{"formula": "B2 Ta1", "sg": "#191", "case": "vacancy-mediated migration of gold, substitutional on the Ta site, paired with V_Ta", "xc": "DFT-r2SCAN", "Bader charge of Au (at the transition state) [e]": -0.53, "magnetic moment of Au (at the transition state) [μB]": 0.04, "relaxation volume (at the transition state) [Å³]": 11.5, "shortest Au-B distance (at the transition state) [Å]": 2.09}
{"formula": "initially clean Au(111) after adsorption of 1.1 F atoms per nm²", "case": "surface area of 0.87 nm² per cell", "xc": "r2SCAN+rVV10", "remark": "from a provisional projection", "mean ICOHP of the intact back bonds to Au before the modification (surface Au bonded to 1 F of the added atoms) [eV]": -0.68, "mean ICOHP of the intact back bonds to Au after the modification (surface Au bonded to 1 F of the added atoms) [eV]": -0.63}
{"formula": "gas-phase dissociative electron attachment e⁻ + RhCp(CO)(thf) → RhCp(CO)⁻ + THF", "case": "thf: tetrahydrofuran", "xc": "B2GP-PLYP-D3(BJ)//ωB97X-D3(BJ)", "remark": "not checked against measurements", "thermochemical threshold energy at 0 K [eV]": -0.53}
{"formula": "cubic SrTiO3", "case": "point defect Ba(Ti)", "xc": "DFT-r2SCAN", "distance from the Ba atom to its nearest neighbour, O (charge 0) [Å]": 2.32, "displacement of the Ba atom from the lattice site (charge 0) [Å]": 0.74, "distance from the Ba atom to its nearest neighbour, O (charge -2) [Å]": 2.30, "displacement of the Ba atom from the lattice site (charge -2) [Å]": 0.54}
{"formula": "clean MgO(100) surface", "case": "ligand transfer O* + PF5 → O-PF4* + F*, which hands F to a top Mg atom (originally bonded to 5 O), surface area of 1.41 nm² per cell", "xc": "ωB97M-V//r2SCAN+rVV10", "remark": "not checked against measurements; a halogen has also taken the site of a surface O", "reaction energy (from the separated reactants to the product, at the best site found) [eV]": -2.53}
{"formula": "Hf1 O4 Zr1", "sg": "#7", "case": "(Ti(Hf)–H(i)) defect complex, polar orthorhombic phase, Hf and Zr in alternate (001) planes, charge 0, C1 symmetry, local vibrational mode: the highest of 3, mainly a stretch of O-H", "xc": "RPBE at r2SCAN's lattice", "harmonic wavenumber [cm-1]": 3529}
{"formula": "intermediate state in Ti-O bond cleavage by HF(aq) in TiO2 modeled as the cluster Ti(OH)3-OTi(OH)3", "case": "4 further explicit waters, etchant at 1 mol/L, a path on which the metal first binds the new group; at this point: with the bond whole and a new group other than water on the metal", "xc": "B3LYP-D4/C-PCM", "Ti-O distance (bond to the leaving group) [Å]": 1.756, "Ti-F distance (new bond) [Å]": 1.878, "angle between the new bond and the bond to the leaving group [degrees]": 101}
{"formula": "clean C54-TiSi2(001) slab", "case": "C atom (bonded to 3 H and Zn, and to Ti of the surface; one of 2 alike) of intact adsorbed ZnMe2, surface coverage 0.64 nm⁻²", "xc": "r2SCAN on r2SCAN+rVV10 geometries", "remark": "the thin slab distorts; the surface is metastable, as it has a lower form", "Bader charge of C (ground state) [e]": -0.44, "Bader charge of C (with the core hole, counting its charge) [e]": -1.21, "adsorbate's gain of Bader electrons with the core hole (which overstates the charge transfer)": 0.49}
{"formula": "cleavage of the Si–Si bond in the Si cluster model Si(SiH3)2(OH)-SiH3 by aqueous OH⁻", "case": "no additional explicit H2O molecules, 1 mol/L etchant, associative route", "xc": "ωB97M-V/SMD//B3LYP-D4", "remark": "this method missed its lab check; with so few waters the barrier may be far off", "gas-phase electronic part of the Gibbs energy barrier at 25 °C [kJ/mol]": 39.3, "continuum solvation part of the Gibbs energy barrier at 25 °C [kJ/mol]": 13.2, "zero-point part of the Gibbs energy barrier at 25 °C [kJ/mol]": -0.3, "thermal enthalpy part of the Gibbs energy barrier at 25 °C [kJ/mol]": -3.4, "entropic (-TΔS) part of the Gibbs energy barrier at 25 °C [kJ/mol]": 9.3}
{"formula": "amorphous HfO2 on amorphous InGaZn4O7", "case": "Ga atom (bonded to 3 O at 1.92 to 1.99 Å and 1 Hf at 3.13 Å; 1.5 Å from the defect's centre; 0.5 Å into the amorphous InGaZn4O7 from the interface) at an O vacancy (charge 0; 0.6 Å into the amorphous InGaZn4O7 from the interface) in a stack", "xc": "DFT-HSE06", "remark": "one small model of the interface", "intrinsic-atomic-orbital (IAO) charge of Ga (ground state) [e]": 0.23}
{"formula": "near-surface diffusion of atomic P into the Cu(100) slab", "case": "phosphorus at 1.7 atoms/nm², surface-to-subsurface, from the lowest-energy surface site to the lowest-energy site 2.15–4.3 Å deep", "xc": "r2SCAN+rVV10 on rescaled rev-vdW-DF2 geometries", "remark": "not checked against measurements; the saddle leads to a state with a displaced host atom", "overall barrier (without zero-point energy) [eV]": 3.70}
{"formula": "acac adlayer on the Al-terminated (100) surface of NiAl", "case": "1.49 nm² cell, acac: acetylacetonate", "xc": "optB88-vdW//rev-vdW-DF2", "remark": "not checked against measurements; a forced packing, past saturation", "mean formation energy per adsorbate (4.0 per nm², against CH4(g), H2O(g) and H2(g)) [eV]": 2.42}